{"formula": "Hf2SSe3", "case": "sheet", "xc": "SCAN", "electron affinity [eV]": 5.05}
{"formula": "Ge4S2SeTe", "case": "sheet", "xc": "SCAN", "remark": "doubtful: it relaxed to a cell whose proportions differ from the given one's by over 8%", "electron affinity [eV]": 3.32}
{"formula": "ordered W0.5Mo0.5Te2", "case": "two-dimensional (2D) nanosheet", "xc": "optB86b-vdW", "electron affinity [eV]": 3.84}
{"formula": "Ga2SeS", "case": "sheet, +2% uniaxial strain along a shortest lattice vector, other dimensions held", "xc": "PW91", "remark": "doubtful", "electron affinity [eV]": 4.14}